Simulation summary

optB86b-vdW predicts that a (100)-oriented surface of Cu₅Al₂Si (I4/mmm) (slab thickness = 9.4 Å) (remark: doubtful: it includes the strain energy of another functional's geometry) has a γ_surf of 1.5 J/m2.
DFT (LDA) predicts that the (100) surface of CdHgTe2 (Pnma) (11.6 Å film) (remark: doubtful: it includes the strain energy of another functional's geometry) has a γ_surf of 0.3 J/m2.
hybrid DFT (HSE06) gives a (110)-oriented surface of Ru₄FeIr₄ (I4/mmm) (slab thickness = 11.3 Å) (remark: doubtful: it includes the strain energy of another functional's geometry) a γ_surf of 3.2 J/m2.
PBEsol+D3(BJ) predicts that a (100)-oriented surface of RbNaSe (P4/nmm) (slab thickness = 4.8 Å) (remark: doubtful: it includes the strain energy of another functional's geometry) has a γ_surf of 0.4 J/m2.